Calculated properties

compound	case	functional	remark	height relative to the topmost heavy atom of the surface before adsorption [Å]
clean (010) face of orthorhombic NiSi (Pnma, shortest axis b)	Co atom (bonded to 3 C, and to 2 Si and 2 Ni of the surface) of intact adsorbed CoCp(CO)2, surface coverage 0.89 nm⁻²	r2SCAN+rVV10	the thin slab distorts; the surface is metastable, as it has a lower form; partly dissociated, with a bond stretched by over 18%	1.3